3C-SiC (F-43m) with Mg on 3.12% of the C sites (1.5×10²¹ cm⁻³), periodic array of neutral dopants, at the undoped r2SCAN lattice, site symmetry 3m, no spin-orbit coupling by LAK on r2SCAN geometries (remark: not checked against measurements; another form is close in energy, and other methods may prefer it) → calculated average energy of the dopant-induced band in the gap above E_v 1.53 eV, calculated lower edge of the in-gap impurity band relative to the VBM 1.29 eV, calculated E_max(in-gap impurity band) − E_v 1.75 eV, fractional occupancy f of the in-gap impurity band 100 %, Mg character of the in-gap impurity band 4 %, combined contribution of the sites adjacent to the Mg dopant to the in-gap defect band 41 %